First-principles data

Crystal, Symmetry, Theory, CBM effective mass [m0]
Hg2O(NO3), P2_1/c, r2SCAN+rVV10, 0.77
BaLa2IrO6(O2), P2/m, r2SCAN, 11.00
Sr2LaTa3O11, Immm, r2SCAN, 1.60
Co2(SeO3)Cl2, P21/m, r2SCAN+U+rVV10, 19.00
Ba3GeO5, P4/ncc, r2SCAN, 0.46
K2SiO2(NH2)2, P21/c, r2SCAN, 0.49
Rb4KReO6, C2/m, r2SCAN, 1.60
Cs2KIrCl6, Fm-3m, r2SCAN+rVV10, 0.99
CdAuO2, P-1, r2SCAN, 0.41
Rb3Ho3US8, R-3m, r2SCAN+rVV10, 4.70
MnCmO3, Pnma, r2SCAN+U, 1.30
Ba2SrS3, Immm, r2SCAN+rVV10, 0.44
AgS3Br, P-1, r2SCAN+rVV10, 0.96
Fr2CoSe2, Ibam, r2SCAN+rVV10, 5.50
LaMnInTe3, Pnma, r2SCAN+rVV10, 2.90
Cu3InO6, Cmmm, r2SCAN, 2.30